Calculated properties

formula; symmetry; system; theory; remark; surface energy σ [J/m2]; experiment
NiAs-type CrSe; -; (10-10) face, thickness t = 6.5 Å; PBE; not the ground state; 0.43; -
CaAgAs; P63/mmc; (11-20) surface, 8.8 Å film; r2SCAN; -; 0.90; -
ordered AlP0.5As0.5; No. 160; (11-20) face, thickness t = 11.9 Å; PBE; -; 0.78; -
SnSi2CGe2; Imm2; (100) surface, 5.8 Å film; WC; doubtful: it includes the strain energy of another functional's geometry; 1.19; -
rutile-type SiO2; -; (110) face, thickness t = 14.8 Å; SCAN; doubtful: it includes the strain energy of another functional's geometry; 1.50; SiO2 (phase not stated): mean surface energy 0.307 J/m² (silica)
ferrite (Fe); -; (110) face, thickness t = 4.0 Å; PBEsol; doubtful: it includes the strain energy of another functional's geometry; 2.84; Fe (Im-3m): mean surface energy 2.1 J/m² (generally measured just below the melting point)
NiCo3Si2; No. 11; (010) face, thickness t = 3.7 Å; r²SCAN+rVV10; doubtful: it includes the strain energy of another functional's geometry; 2.73; -
B31 NiSi; -; (100) face, thickness t = 10.2 Å; PBE; -; 2.13; -
CuTa; No. 166; (11-20) face, thickness t = 5.6 Å; PBE; -; 1.87; -
ordered Ta0.5Nb0.5N; No. 164; (10-10) face, thickness t = 7.5 Å; PBEsol; -; 2.42; -
chalcopyrite GaCuSe2; -; (110) face, thickness t = 6.0 Å; LDA; doubtful: it includes the strain energy of another functional's geometry; 0.50; -
ordered In0.5Ga0.5N; No. 31; (100) face, thickness t = 8.5 Å; PBE+D3(BJ); doubtful: it includes the strain energy of another functional's geometry; 1.56; -
ZrSiC2; No. 160; (11-20) face, thickness t = 9.9 Å; SevenNet-l3i5 (machine-learned potential); -; 0.79; -
InGaO3; No. 161; (11-20) face, thickness t = 7.9 Å; r2SCAN; -; 1.42; -
baddeleyite (ZrO2); -; (010) face, thickness t = 10.5 Å; rigid-ion Morse (force field); -; 3.87; ZrO2 (monoclinic, P21/c): mean surface energy 3.4 J/m² (surface enthalpy, anhydrous surface, averaged over facets, calorimetry on nanoparticles)
Mo2TiSi6; No. 21; (001) face, thickness t = 6.5 Å; PET-MAD-S 1.6 (machine-learned potential); -; 2.05; -
monoclinic CoGe; No. 12; (100) face, thickness t = 17.4 Å; PBEsol; doubtful: it includes the strain energy of another functional's geometry; 2.08; -
full-Heusler Co2MnSb; -; (110) face, thickness t = 8.4 Å; PBEsol; -; 1.57; -
ordered Hf0.5Ti0.5O2; No. 119; (100) face, thickness t = 5.8 Å; PBEsol; -; 0.86; -
NiCo; No. 187; (11-20) face, thickness t = 8.6 Å; PET-OMat-S (machine-learned potential); -; 2.51; -
AgCu2Sn; P-6m2; (11-20) surface, 8.1 Å film; rev-vdW-DF2; doubtful: it includes the strain energy of another functional's geometry; 0.95; -
TiPtNiAl3; Amm2; (010) surface, 5.8 Å film; r2SCAN; doubtful: it includes the strain energy of another functional's geometry; 1.80; -
wolframite TaInO4; No. 13; (010) face, thickness t = 5.8 Å; r2SCAN; doubtful: it includes the strain energy of another functional's geometry; 0.96; -
Nb2CN; No. 12; (100) face, thickness t = 13.4 Å; PET-OMat-S (machine-learned potential); -; 1.07; -